crystal, case, method, remark, result
gas-phase dissociative ionization e⁻ + Hf(NMe2)3(NEtMe) → Hf(NMe2)3⁺ + NEtMe + 2 e⁻, -, ωB97M-V//ωB97X-D3(BJ), not checked against measurements, thermochemical threshold at 0 K 9.40 eV
amorphous InGaZnO4 (cooled at 270 K/ps), "O atom (bonded to 3 In at 2.09 to 2.23 Å), defect-free, quenched sample 4", r2SCAN meta-GGA, such values missed their lab check; a learned potential made the glass, C_Q(¹⁷O) 3.67 MHz; electric field gradient asymmetry parameter 0.29
R3m-phase InGaZnO4 doped on the Ga site at Sn/(Sn + Ga) = 11.1 at.% (1.4×10²¹ Sn atoms/cm³), "crystal with Ga and Zn in separate layers, periodic array of neutral dopants, at the undoped r2SCAN lattice, no spin-orbit coupling", r2SCAN meta-GGA, not checked against measurements, "EF relative to the CB edge (undoped host, equal number of excess electrons, jellium countercharge) 1.344 eV"
dissociative ionization of gaseous Pd(CO)2 to Pd(CO)⁺ + CO + 2e⁻ by electron impact, -, CCSD(T)//ωB97X-D3(BJ), not checked against measurements, thermochemical threshold at 0 K 10.00 eV
gas-phase dissociation MgMe → Mg + CH3, -, PBE0-D3(BJ)//ωB97X-D3(BJ), not checked against measurements, dissociation energy at 0 K 1.12 eV
neutral Mo atom interacting with a neutral Pb atom in vacuum, "lowest electronic state found, head-on collision, by centre-of-mass energy", scalar-relativistic MP2, not checked against measurements, internuclear separation at closest approach for E = 300 eV 0.994 angstrom; internuclear separation at closest approach for E = 1000 eV 0.746 angstrom; internuclear separation at closest approach for E = 3000 eV 0.545 angstrom
amorphous Ga-Zn oxide (Ga:Zn = 5:1), "Ga atom (bonded to 5 O at 1.89 to 1.95 Å), defect-free, quenched sample 1", r2SCAN meta-GGA, such values missed their lab check; a learned potential made the glass, C_Q (e²qQ/h) of ⁷¹Ga 15.5 MHz; electric field gradient asymmetry parameter 0.31
"NH2/H-terminated Si(100)-(2×1) (one of each per dimer, all NH2 on the same side of the dimer row)", "band of the scissor of NH2 bonded to Si (4 modes per cell), 1.2 nm² cell", DFT (PBEsol), not checked against measurements, infrared band strength per cell for out-of-plane polarisation 42 km/mol
COOH on ethylbenzene-modified Ru(0001) (1.3 ethylbenzene molecules nm⁻²), "1.59 nm² cell, PhEt: ethylbenzene", rev-vdW-DF2, -, nearest-neighbour O_ads–Ru_surf distance 2.18 angstrom; nearest-neighbour C_ads–Ru_surf distance 2.02 angstrom; longest oxygen-carbon bond length in the adsorbate 1.35 angstrom; length of the O–H bond in the adsorbed state 0.98 angstrom
"silanol-terminated SiO2 (α-cristobalite, (101) face) with 4.9 single ≡Si–OH sites per nm²", "surface O atom (bonded to Si, and to Hf of the adsorbate; 0.4 Å below the adsorbate-free surface's top heavy atom) beside the adsorbed product of the step O-Hf(NEtMe)3* + H2O2 → O-Hf(NEtMe)2(OOH)* + HNEtMe (earlier: Hf(NEtMe)4 binds at O-H and loses NEtMe as HNEtMe), coverage 0.61 per nm²", PBEsol ΔSCF on r²SCAN+rVV10 geometries, "its lab check passed, but had no case like this; the product may have lower forms", O 1s XPS binding energy referred to the vacuum level of the surface before adsorption and calibrated to a single measured peak 536.33 eV; O 1s core-level shift with respect to the substrate line -1.61 eV
clean TiN(100), "Al atom (bonded to 2 C and Cl, and to N of the surface) of intact adsorbed AlMe2Cl, coverage 0.86 per nm²", PBEsol ΔSCF on r²SCAN+rVV10 geometries, "its lab check passed, but had no case like this; its calibration, in a metal, may not carry over", "EB(Al 2p3/2) (EF = 0, calibrated to one experimental line) 73.83 eV"
aqueous Si-N scission with the HF/H3O⁺ pair as the etchant (Si(OH)3-NHBH2 cluster for SiBN), "3 further explicit waters, etchant at 1 mol/L, its parts already together, associative path", r²SCAN-D4/SMD//B3LYP-D4, "this method missed its lab check; in ωB97M-V/SMD it lies below a neighboring minimum, so is no barrier from that side", "Gibbs free energy change at 25 °C from the isolated reactants to the third transition state (transfer of hydrogen) 51.1 kJ/mol; relative Gibbs energy of TS4 (Si-N bond breaking, 25 °C, separated reactants set to zero) 22.0 kJ/mol"
aqueous cleavage of the Si-O bond of SiH2(SiH3)-OH (a cluster model of silicon) by F⁻, "3 further explicit waters, etchant at 1 mol/L, associative path", ωB97M-V/SMD//B3LYP-D4, "this method missed its lab check; no saddle was found, so a constrained structure stands in for it", "Gibbs free energy of the first transition state (Si-F bond formation) relative to the separated reactants at 25 °C 46.8 kJ/mol; relative Gibbs energy of TS2 (Si-O cleavage and H transfer, 25 °C, separated reactants = 0) 83.0 kJ/mol"
"Sc-substituted GaN in the layered hexagonal phase, kept flat, with Sc at 16.7% cation-site occupancy", "clamped to the wurtzite phase's (0001) plane at +2% biaxial strain, one quasi-random Ga40Sc8N48 cell", r²SCAN+rVV10, -, average AIM (Bader) charge of Ga 1.69 e; average AIM (Bader) charge of Sc 1.89 e; average AIM (Bader) charge of N -1.73 e
the gas-phase reaction CH3NHCN → CH2NCN + H2, -, PBE0-D3(BJ), not checked against measurements, molar enthalpy of reaction at 298 K 139.9 kJ/mol; entropy change on reaction at a temperature of 298 K and a pressure of 1 bar 107 J/(mol K)
PbTiO3 (perovskite), "(001) film at +3% biaxial strain, space group Amm2", DFT-LDA, not checked against measurements; functionals give different space groups, computed E_gap 1.9 eV
bond scission in adsorbed OC(O)C(O)O to give 2 CO2* on Cu(111), -, RPBE//rev-vdW-DF2, not checked against measurements, reaction energy for separately adsorbed reactants and products -1.93 eV
F-modified W(110) (4.7 F nm⁻² added to the bare surface), "recoil ejection of F from the surface, kick along the outward normal to the F atom, which has 2 F-W bonds to the surface and is outermost, 0.85 nm² cell at 0 K", r²SCAN molecular dynamics, "this method missed its lab check on differences between elements' cohesive energies; the fragment may still share charge with the slab where its flight was stopped; may be off, as the trajectory didn't conserve energy well; from the kinematics of one elastic head-on hit from behind, so not a sputtering threshold", minimum He projectile energy E_min for the threshold recoil 9.61 eV; minimum Ne projectile energy E_min for the threshold recoil 5.53 eV; minimum Ar projectile energy E_min for the threshold recoil 6.33 eV; minimum Kr projectile energy E_min for the threshold recoil 9.17 eV; minimum Xe projectile energy E_min for the threshold recoil 12.5 eV; electron energy at which the maximum energy transfer T_max equals the threshold recoil energy 45.8 keV
bare Al(111), "Ru atom (in C8H10O2Ru; bonded to 6 C, and to 3 Al of the surface) of the adsorbed product of the step Ru(dmbd)(CO)3 → Ru(dmbd)(CO)2* + CO* (dmbd = 2,3-dimethylbutadiene), coverage 0.91 per nm²", PBEsol ΔSCF on r²SCAN+rVV10 geometries, not checked against measurements; the product may have lower forms; less sure for a transition metal in a compound, "core-level Ru 3d5/2 binding-energy shift (relative to Ru bonded to 7 C in gaseous Ru(dmbd)(CO)3, after adding the adsorbate-free surface's work function) -2.18 eV"
C on O's site with added F near the interface of amorphous HfO2 on amorphous In2O3, 6.4 Å into the amorphous In2O3 from interface 1, HSE06 hybrid DFT, one site in one model; includes a wider rearrangement of the stack; an unsure charge correction; not checked against measurements, "binding energy Eb referenced to an isolated F atom, positive for a bound state, for the Fermi level at the valence band maximum of amorphous In2O3 -0.58 eV; energy gain on capture of a free F atom (positive if bound), Fermi level at the centre of the a-In2O3 gap 0.44 eV; fluorine binding energy (positive when bound, relative to the free atom) for EF at the bottom of the conduction band of amorphous In2O3 1.46 eV"
"single In atom on bicrystalline freestanding monolayer h-BN, 21.8° tilt boundary, 5-7 ring structure with N-N bonds", -, r²SCAN+rVV10, this method missed its lab check, "adsorption energy at the most stable site, relative to the isolated atom (positive = bound) 0.69 eV; relative energy of the permeation transition state (reference: isolated atom) 3.39 eV; E_f at the lowest-energy site (μ_In = bulk In) 1.95 eV; transition-state energy for passing through the sheet, relative to bulk In 6.04 eV; relative energy of the deepest site (zero: adatom on pristine sheet) -0.37 eV; energy at the top of the pass-through path measured from the adatom state on the pristine monolayer 3.71 eV"
aluminum nitride, "As on the N site, charge +2, 2 unpaired electrons", r2SCAN meta-GGA, "rough, as its electronic state depends on the k-points", distance between As and its 4th closest Al neighbour 2.47 angstrom; bond-stretching force constant k between As and its 4th closest Al atom 4.8 eV/Å²
chlorinated monoclinic HfO2(-111) holding 2.3 terminal Cl atoms and 6.9 bridging Cl atoms per nm², "etch step *HfCl3 + HCl(g) → *HfCl3-Cl + H (on 1 O) (HCl splitting its H-Cl bond), 1.31 nm² cell", rev-vdW-DF2//r²SCAN+rVV10, not checked against measurements; includes the strain of a crowded layer, "pre-reaction adsorption energy, negative for a bound state -0.26 eV; reaction energy relative to the separated reactants 0.95 eV"
zinc-blende GeSi, "Be on the Ge site, ordered model, charge -2, no free-carrier scattering, 1e20 defects/cm³", HSE06 (partly with r²SCAN force constants) + T-matrix and Boltzmann transport, "the same calculation in r2SCAN missed its lab check on dopants that give free carriers; from a small supercell, whose images affect the defect strongly; the real, disordered material conducts heat much less well", average rate of phonon scattering by defects at 0.5 THz from bond-stiffness changes alone 0.0027 ns⁻¹; average rate of phonon scattering by defects at 1 THz from bond-stiffness changes alone 0.044 ns⁻¹; average rate of phonon scattering by defects at 1.5 THz from bond-stiffness changes alone 0.23 ns⁻¹; average rate of phonon scattering by defects at 2 THz from bond-stiffness changes alone 0.90 ns⁻¹; average rate of phonon scattering by defects at 3 THz from bond-stiffness changes alone 9.1 ns⁻¹; average rate of phonon scattering by defects at 4 THz from bond-stiffness changes alone 9.4 ns⁻¹
gas-phase dissociative ionization e⁻ + SnF4(OMe2) → SnF3(OMe2)⁺ + F + 2 e⁻, -, B2GP-PLYP-D3(BJ)//ωB97X-D3(BJ), not checked against measurements, thermochemical threshold at 0 K 12.41 eV
anatase titanium dioxide, "Cr on the Ti site, in its lowest form at each charge", r2SCAN meta-GGA, not checked against measurements, "relaxation volume ΔV_rel of the +1 charge state, Fermi energy at the valence band edge -1.3 Å³; relaxation volume in charge state +1 with the Fermi level at the conduction band minimum -1.8 Å³"
reaction CHF2(g) + e⁻ → CF2⁺(g) + H⁻(g) + e⁻, -, r²SCAN-D4//ωB97X-D3(BJ), not checked against measurements, thermochemical threshold at 0 K 13.30 eV
reaction AlH3(N(CH3)3)* → AlH2(N(CH3)3)* + H* on Al/Sc-terminated Al3Sc(111) precovered with 10.3 Sc per nm², 1.16 nm² cell, optB88-vdW//rev-vdW-DF2, the same calculation in rev-vdW-DF2 missed its lab check on clean surfaces' barriers; it may split as it lands; the saddle has no imaginary mode on a rigid slab, activation energy from the adsorbed reactant 0.10 eV
InP (F-43m) with S replacing 3.7% of the P atoms (7.3×10²⁰ cm⁻³), "periodic array of neutral dopants, at the undoped r2SCAN+rVV10 lattice, no spin-orbit coupling", r2SCAN meta-GGA, the same calculation in HSE06 missed its lab check; the sampled k-points may miss some valleys, "optical gap widening in a charged cell of the undoped host with as many extra electrons and a uniform positive background 1.021 eV; electron effective mass from the plasma frequency (undoped host in jellium, same n) 0.276 m_0; unscreened plasma frequency of the undoped host with the same number of electrons in a jellium background 1.91 eV"
"gaseous 1,3-butadiene", "C atom (bonded to H and 2 C; one of 2 alike), isolated molecule", r²SCAN+rVV10, -, C–H bond length 1.09 angstrom; min. C-C bond distance 1.34 angstrom; d_max(C–C) 1.45 angstrom
reaction YCl3(C2H4)(g) + e⁻ → YCl2(C2H4)⁺(g) + Cl⁻(g) + e⁻, -, ωB97M-V//ωB97X-D3(BJ), not checked against measurements, thermochemical threshold at 0 K 7.82 eV
V_O point defect in a suspended BiOCl monolayer, -, rev-vdW-DF2, such values missed their lab check, (2+/0) charge transition level above the VBM 1.83 eV; (2+/0) charge transition level below the CBM 0.92 eV; (+2/0) charge transition level relative to the vacuum level -5.83 eV; (0/2-) charge transition level above the VBM 3.08 eV; (0/2-) charge transition level below the CBM -0.32 eV; (0/-2) charge transition level relative to the vacuum level -4.58 eV